First-principles data

We ran r2SCAN on tetragonal RuO$_{2}$ (P4$_{2}$/mnm, #136) (rutile-type, (110)[001] shear, all other stress components relaxed) (remark: run without spin, though a magnetic state lies lower at the highest stress; past the peak, where the crystal may have given way; past the first instability in r2SCAN) and found that its d(Ru–O) of the most stretched bond at shear strain γ = 29.3% is 2.096 Å.